When NbMo5 [C2/m] is calculated with r2SCAN+SOC, the electronic density of states near the Fermi level (within about 0.4 eV) is 0.526 states/eV per atom. We ran r2SCAN meta-GGA on a Pd-for-Au substitution (next to 5 Au, 1 Cu and 5 In) in Au₆CuIn₃ [R3̄] (1-in-24 replacement) and found that its electronic density of states near the Fermi level (within about 0.4 eV) is 0.302 states/eV per atom.